Computed values

At the HSE06 level, cobalt incorporated on the iridium sublattice (site 2 of 3) in La₂Ir₅B₄ [Fmmm] (on 1 of 15 sublattice sites) (remark: doubtful: it includes the strain energy of another functional's geometry) shows a substitution energy of 1.33 eV. At the PBEsol level, gold incorporated on the tin sublattice in strontium orthostannate [P4₂/ncm] (on 1 of 4 sublattice sites) shows a substitution energy of 5.86 eV. At the rVV10 level, antimony incorporated on the silicon sublattice in Na₄MgSi₂Se₆ [C2] (on 1 of 4 sublattice sites) (remark: doubtful: it includes the strain energy of another functional's geometry) shows a substitution energy of 1.89 eV. According to HSE06, cadmium incorporated on the aluminum sublattice in MoCuAl₄ [I4/mmm] (on 1 of 16 sublattice sites) has a substitution energy of 0.87 eV. At the MS-B86bl level, bismuth incorporated on the antimony sublattice in NbSiSb [P4/nmm] (on 1 of 8 sublattice sites) (remark: doubtful: it includes the strain energy of another functional's geometry) shows a substitution energy of 0.82 eV. According to PBEsol, gallium incorporated on the boron sublattice (next to 5 B and 1 C) in rhombohedral B₁₃C₂ (on 1 of 52 sublattice sites) has a substitution energy of 2.42 eV. At the r2SCAN+rVV10 level, silicon incorporated on the germanium sublattice in cadmium metagermanate perovskite [Pnma] (on 1 of 8 sublattice sites) shows a substitution energy of -2.61 eV. At the OFR2 level, copper incorporated on the zinc sublattice in La₆CoZn₂ [P6̄2m] (on 1 of 6 sublattice sites) (remark: doubtful: it includes the strain energy of another functional's geometry) shows a substitution energy of 0.43 eV. At the r2SCAN+D3(BJ) level, strontium incorporated on the rubidium sublattice in RbLaTl₂Br₆ [R3] (on 1 of 4 sublattice sites) shows a substitution energy of 0.52 eV. At the PET-OMat-S (machine-learned potential) level, Cd substituting for B (site 2 of 5) in MgB7 [C2/m] (1 in 56) shows a substitution energy of 6.15 eV. At the LDA level, Ta substituting for Pb in galena (PbS) [Fm-3m] (1 in 16) (remark: doubtful: it includes the strain energy of another functional's geometry) shows a substitution energy of 1.30 eV. At the vdW-DF3-opt1 level, S substituting for Se (site 2 of 3) in HgZn2Se3 [Cc] (1 in 18) (remark: doubtful: it includes the strain energy of another functional's geometry) shows a substitution energy of -0.31 eV. At the r²SCAN level, Sn substituting for In (3-fold site) in IrIn3 [Cmcm] (1 in 18) shows a substitution energy of 0.27 eV. According to HSE06, rhenium incorporated on the gallium sublattice in IGZO [R3m] (on 1 of 4 sublattice sites) (remark: doubtful: it includes the strain energy of another functional's geometry) has a substitution energy of 4.29 eV. According to MS-B86bl, silver incorporated on the ruthenium sublattice in Ta₂RuCo₅ [Cmmm] (on 1 of 4 sublattice sites) (remark: doubtful: it includes the strain energy of another functional's geometry) has a substitution energy of 1.38 eV. According to MS-B86bl, rhodium incorporated on the titanium sublattice in α-PbO2-type titanium dioxide (on 1 of 8 sublattice sites) (remark: doubtful: it includes the strain energy of another functional's geometry) has a substitution energy of 7.51 eV.